DFT results

[r2SCAN] AuIrSe4 (space group P2/m): average net Bader charge per Au atom = 0.15 e, average net Bader charge per Ir atom = 0.26 e, average net Bader charge per Se atom = -0.10 e
[r2SCAN] ZrNi4Au (space group F-43m): average net Bader charge per Zr atom = 1.77 e, average net Bader charge per Ni atom = -0.26 e, average net Bader charge per Au atom = -0.73 e